[PET-OMat-S (machine-learned potential)] HgZr2Mo (P4/mmm, no. 123): lowest zone-centre optic mode frequency (negative when imaginary) = 90.27 cm^-1
[PET-OMat-S (machine-learned potential)] CaSrPBr (R3m, no. 160): lowest zone-centre optic mode frequency (negative when imaginary) = 60.68 cm^-1